The reaction [C2H3O2]* + Ru(tmm)(CO)3 → [C2H3O2]Ru(tmm)(CO)2* + CO (Ru(tmm)(CO)3 = tricarbonyl(trimethylenemethane)ruthenium) at a full inhibitor layer of acetic acid (bound by AcOH + OH* → C2H3O2* + H2O; 4.1 per nm²) on amorphous TiO2 with 4.1 OH per nm² (1.46 nm² cell) was studied in optB88-vdW//r²SCAN+rVV10 (remark: not checked against measurements; an unconfirmed saddle; one patch of a glass that a learned potential made), where its transition-state energy relative to the separated reactants equals 0.90 eV and its activation barrier from the adsorbed state equals 1.88 eV. A surface O atom (bonded to 2 H and Zr; donating an H bond to Cl; 0.9 Å above the adsorbate-free surface's top heavy atom) beside reacted HCl (split into Cl (on Zr) and H (on O)) on hydroxylated m-ZrO2(-111) at a bridging OH coverage of 4.5 nm⁻² (coverage 0.75 per nm²) was studied in r²SCAN on r²SCAN+rVV10 geometries (remark: other products may be lower), where its Bader atomic charge q(O) in the electronic ground state equals -1.34 e and its Bader charge of O with the core hole (hole charge included) equals -1.21 e. Within RPBE + dilute-defect thermodynamics, a molybdenum-on-silicon antisite defect (Mo_Si) in Mo3Si in Pm-3n (remark: not checked against measurements) is found to have an effective energy of formation of the defect at low temperature, stoichiometric crystal of 1.73 eV. Within r²SCAN+rVV10, the reaction O-SiH3* + H2O + H2O → O-SiH2(OH)* + H2 + H2O (co-reactant's ligand exchange; following O-H* + SiH3(NiPr2) → O-SiH3* + HNiPr2; the grafted Si is bonded to one O of the surface) on α-cristobalite SiO2(101) with 4.9 single Si-OH groups per nm² (1.63 nm² cell) (remark: not checked against measurements) is found to have an E_coads of both molecules before reaction, negative = bound of -1.44 eV, an energy change on going from the separated reactants to the separated products of -1.08 eV, a best-site reaction energy including product desorption, from separated reactants to separated products (best of the sites found) of -1.42 eV, a product-complex energy relative to the separated reactants (products adsorbed, not yet desorbed) of -1.81 eV and a total desorption energy of the two gaseous products of 0.74 eV. Within CCSD(T)//ωB97X-D3(BJ), the loss of NH2 from SnF3(NH2) to give SnF3 in the gas phase (remark: not checked against measurements) is found to have a BDE at 0 K of 3.22 eV. Within DD-PBE0 on HSE06 geometries, a substitutional boron impurity at the aluminum site (B_Al) in wurtzite AlN in P63mc (charge +1, spin 1/2, about Cs symmetry) is found to have a total spin population on the Al atoms of 0.01 electrons, a total spin population on the B atoms of 0.00 electrons and a total spin population on the N atoms of 0.99 electrons. Cr(OH)⁻(g) → Cr(g) + OH⁻(g) was studied in ωB97M-V//ωB97X-D3(BJ) (remark: not checked against measurements), where its energy of dissociation at 0 K equals 2.70 eV. Within scalar-relativistic CCSD(T), the As–Pb pair (neutral atoms, isolated) (lowest electronic state found, classical scattering by the repulsive part of the potential, by centre-of-mass energy) (remark: not checked against measurements) is found to have a diffusion cross-section Q⁽¹⁾ at E = 100 eV of 5.02 Å² and a diffusion cross-section Q⁽¹⁾ at E = 300 eV of 3.27 Å². the reactant complex of the gas-phase protolysis Ir(MeCp)(cod) + HI → Ir(cod)I + MeCpH (singlet; MeCpH: 1-methylcyclopentadiene, cod: 1,5-cyclooctadiene) was studied in ωB97M-V//ωB97X-D3(BJ) (remark: not checked against measurements), where its enthalpy minus the summed enthalpies of the isolated reactants, all at 298 K equals -27.0 kJ/mol. The reaction Ru(tmm)(CO)3 → Ru(tmm)(CO)2* + CO* (Ru(tmm)(CO)3 = tricarbonyl(trimethylenemethane)ruthenium) at a full inhibitor layer of acetic acid (bound by AcOH → C2H3O* + O* + ½ H2; 3.9 per nm²) on bare Mo(110) (1.54 nm² cell, gas at 10 Pa) was studied in transition-state theory on rev-vdW-DF2//r²SCAN+rVV10 (remark: not checked against measurements; from a constrained structure, not a true saddle; with estimated vibrations), where its base-10 logarithm of the unimolecular rate constant from the adsorbed state in s⁻¹ at 250 °C equals 1.7. C15 TaBe2 (r2SCAN structure) was studied in r²SCAN + Boltzmann transport with a constant relaxation time (remark: this method missed its lab check on Hall coefficients for a constant mean free path; the mean Hall coefficient's sign depends on the scattering that is assumed), where its ordinary Hall coefficient R0 in the weak-field limit at 295 K (negative for electron-like carriers) equals 0.082 ×10⁻¹⁰ m³/C. Within HSE06 on r²SCAN geometries, an O atom (bonded to 2 In and 1 Ga; 2.03 Å from the defect) at interstitial H (charge +1; as a hydroxyl; nearest metals Ga at 2.3 Å, Ga at 2.4 Å, In at 2.6 Å, Ga at 3.0 Å and Ga at 3.0 Å) in a-InGaZnO4 (cooling rate 3 K/ps) (remark: such values missed their lab check; a learned potential made the glass) is found to have an oxygen-17 quadrupolar coupling C_Q of 4.48 MHz. A Zn atom (neighbours O at 1.92, 1.96, 2.05 and 2.16 Å; nearest metal In at 3.02 Å) in amorphous oxide with a metal composition of In:Ga:Zn = 2:1:1 (defect-free, quenched sample 2) was studied in LAK ΔSCF on r²SCAN geometries (remark: not checked against measurements; a learned potential made the glass), where its ΔBE(Zn 2p) relative to the Zn mean in the defect-free film equals 0.09 eV. Within r²SCAN+rVV10//rev-vdW-DF2, CH3NH* on Si-terminated PtSi(011) (setting with b < a < c) (remark: the same calculation in rev-vdW-DF2 missed its lab check) is found to have a formation energy relative to CH4(g), NH3(g) and H2(g) of -0.41 eV. Within HSE06 on r²SCAN geometries, an In atom (bonded to 6 O at 2.00 to 2.57 Å) in amorphous In-Ga-O with In:Ga = 1:5 (defect-free, quenched sample 2) (remark: such values missed their lab check, which had only other elements; a learned potential made the glass) is found to have a ¹¹⁵In NQCC (C_Q) of -452 MHz. Within TASK on r²SCAN geometries, heavily carbon-doped InP (F-43m, 1.2×10²¹ dopant atoms/cm³ on 6.25% of the indium sites) (periodic array of neutral dopants, at the undoped r2SCAN+rVV10 lattice, site symmetry 3m, no spin-orbit coupling) (remark: not checked against measurements; another form is close in energy, and other methods may prefer it; one dopant per cell can't show mixed charge states) is found to have a free carriers per dopant in the host bands of 0.00. Within harmonic transition-state theory on r²SCAN+rVV10//rev-vdW-DF2, the reaction Ru(tmm)(CO)3* → Ru(CH2C(CH)CH2)(CO)3* + H* on Ru(0001) precovered with 3.1 tmm per nm² (1.59 nm² cell, tmm: trimethylenemethane) (remark: the same calculation in rev-vdW-DF2 missed its lab check on clean surfaces' barriers; may be too fast, as any rise to the separated fragments isn't counted) is found to have a log10 k_fwd (s⁻¹) at 200 °C of 4.6, a log10 k_fwd (s⁻¹) at 300 °C of 5.5, a log10 k_fwd (s⁻¹) at 400 °C of 6.3 and a log10(sr) at 300 °C, with sr the reactive sticking coefficient without blocking by the layer of -6.9. The oxygen self-interstitial (O_i) in cubic Y2O3 in Ia-3 (charge +2, atom: Y with 7 O at 2.15 to 2.72 Å, 2.5 Å from the defect) was studied in PBEsol ΔSCF on r²SCAN geometries (remark: such values missed their lab check, which had only other elements), where its Y 3d XPS chemical shift vs. the equivalent site in the defect-free crystal equals 0.74 eV and its Y 3d core-level shift with respect to the site-averaged pristine bulk value equals 0.82 eV. Within LAK on r²SCAN geometries, an O atom (bonded to 1 In and 2 Ga; 3.67 Å from the defect) at interstitial H (charge -1; as H on metal; nearest metals In at 1.8 Å, In at 2.0 Å, Ga at 2.8 Å, In at 3.0 Å and In at 3.6 Å) in amorphous In-Ga oxide (In:Ga = 1:2) (remark: such values missed their lab check; a learned potential made the glass; usually not the lowest form at this charge; includes a lasting rearrangement of the glass) is found to have an oxygen-17 quadrupolar coupling C_Q of 5.88 MHz. The reaction Hf(NMe2)4 → Hf(NMe2)3* + NMe2* (Hf(NMe2)4 = tetrakis(dimethylamido)hafnium) at a full inhibitor layer of 1-octanethiol (bound by OctSH → C8H17S* + ½ H2; 6.1 per nm²), less one molecule per cell, on clean Cu(111) surface (1.48 nm² cell) was studied in rev-vdW-DF2//r²SCAN+rVV10 (remark: not checked against measurements; a surface atom is drawn up, over an unknown barrier; from a constrained structure, not a true saddle; the inhibitors move aside, over an unknown barrier), where its transition-state energy relative to the separated reactants equals 6.68 eV and its activation barrier from the adsorbed state equals 7.21 eV. Within HSE06 on r²SCAN geometries, an O atom (bonded to 3 In; 3.19 Å from the defect) at an O vacancy holding one H (charge +1; as H on metal; the missing O was bonded to 3 In and 1 Zn; nearest metals In at 2.1 Å, In at 2.2 Å, Zn at 2.4 Å, In at 2.8 Å and In at 3.4 Å) in amorphous In-Ga-Zn oxide (In:Ga:Zn = 10:1:1) (remark: such values missed their lab check; a learned potential made the glass) is found to have an oxygen-17 quadrupolar coupling C_Q of 5.28 MHz. Within r2SCAN, polar orthorhombic (Pca21) ZrO2 with Mg on 3.12% of the cation sites and compensating vacancies on 1.56% of the O sites ((111) film at +1% biaxial strain, one quasi-random Zr31MgO63 cell, single domain, axis 1 the long one and 3 along the polarization as counted from fluorite) (remark: not checked against measurements) is found to have a C11 of 291 GPa, a C22 of 364 GPa, a C33 of 370 GPa, a C23 of 116 GPa, a C13 of 81 GPa and a C12 of 105 GPa. Within detailed balance with unit sticking on optB88-vdW//rev-vdW-DF2, SiH3N(CH3)2* on Si-terminated TiSi(210) (cell axes b < c < a) (remark: the same calculation in rev-vdW-DF2 missed its lab check on binding energies) is found to have a log10(k_des/s⁻¹) at 200 °C of 2.5, a log10(k_des/s⁻¹) at 300 °C of 5.3 and a log10(k_des/s⁻¹) at 400 °C of 7.2. CCl2⁻ formation by gas-phase elimination of atomic Br from CCl2Br⁻ was studied in ωB97M-V//ωB97X-D3(BJ) (remark: not checked against measurements), where its energy of dissociation at 0 K equals 2.69 eV. the dissociation of CH2CHCH* into CHCHCH* and H* on Si-terminated hexagonal MoSi2(10-11) was studied in harmonic transition-state theory on rev-vdW-DF2 (remark: this method missed its lab check on barriers), where its log10 k_fwd (s⁻¹) at 200 °C equals 8.3, its log10 k_fwd (s⁻¹) at 300 °C equals 9.0, its log10 k_fwd (s⁻¹) at 400 °C equals 9.6 and its log₁₀(k_−1/s⁻¹), reverse step, per site with θ = 1 for each reacting adsorbate, T = 300 °C equals 3.9. The reaction SiH3Cl(g) → SiH3* + Cl* (dissociative adsorption; SiH3 goes to the C atom and Cl to the Si atom) at an atom of a step's edge and a top atom bonded to it (bare Si and bare C) on 4H-SiC(000-1) with single-bilayer steps and hydrogen passivation everywhere but the reaction site (2.62 nm² cell) was studied in ωB97M-V//r²SCAN+rVV10 (remark: not checked against measurements), where its adsorption energy before reaction (negative if bound) equals -0.43 eV and its reaction energy relative to the separated reactants equals -3.52 eV. Within r2SCAN, diffusion of the N_Si-V_Si complex in Si-I (path: the lowest for long-range travel, charge 0) (remark: a rival form or path lies close; this method missed its lab check) is found to have a migration energy Em at ΔV/V0 = -1.5% (hydrostatic) of 3.171 eV, a migration energy Em at ΔV/V0 = +1.5% (hydrostatic) of 2.936 eV, a lowest migration barrier over all orientations under +2% biaxial strain in the (001) plane of 2.873 eV, a diffusion barrier for the most favourable orientation under uniaxial [110] loading, strain -1% of 3.109 eV and a diffusion barrier for the most favourable orientation under uniaxial [110] loading, strain +1% of 2.959 eV. Within r2SCAN, an O vacancy holding one H in amorphous In-Zn oxide (In:Zn = 1:1) (charge -1, with H bonded to In at 1.95 Å, In at 2.07 Å, and 2.81 Å from the nearest O) (remark: a learned potential made the glass; this method's wavenumbers just missed their lab check) is found to have a wavenumber of the stiffest harmonic H mode of 1171 cm-1 and a Bader charge of H of -0.49 e. A Ga atom (bonded to 4 O; to 5 O without the defect; 2.51 Å from the defect) at an O vacancy (charge 0; the missing O was bonded to 3 Ga; nearest metals Ga at 1.5 Å, Ga at 1.7 Å, Ga at 2.5 Å, In at 3.0 Å and Ga at 3.3 Å) in amorphous In-Ga-O with In:Ga = 1:1 was studied in HSE06 on r²SCAN geometries (remark: such values missed their lab check; a learned potential made the glass), where its ⁷¹Ga NMR quadrupolar coupling parameter C_Q equals 28.2 MHz. Within r²SCAN+rVV10, Mg-substituted wurtzite Al0.75Sc0.25N, 12.5% on cation sites, with 4.17% of N sites vacant to compensate (stress-free, one quasi-random Al30Sc12Mg6N46 cell) is found to have a ρ of 3.195 g cm⁻³, an effective polar phonon frequency (⊥ c) of 589 cm-1 and an effective polar phonon frequency parallel to c of 456 cm-1. the reaction Co(acac)3(g) + 2 SiH4(g) → CoSi2(s) + 2 CH3CCH(g) + 3 CH2CO(g) + 3 CO(g) + 15/2 H2(g) (acac: acetylacetonate) was studied in ωB97M(2) with measured sublimation enthalpies and rev-vdW-DF2's formation energy of the solid (remark: the same calculation in ωB97M-V missed its lab check), where its change in enthalpy on reaction, ΔH, at 298 K equals 9.90 eV. Within PBE0-D3(BJ)//ωB97X-D3(BJ), the gas-phase reaction Ru(cyclo[CHCHCHCHN])(EtCp) + Si(OH)(OSiH3)3 → Ru(EtCp)(OH) + Si(OSiH3)3(cyclo[NCHCHCHCH]) (second reactant: a molecular model of a lone silanol; surface modeled: silica) (remark: not checked against measurements; the saddle lies below the separated products) is found to have a Δ‡H at 298 K (singlet PES, referenced to separated reactants) of 62.7 kJ/mol.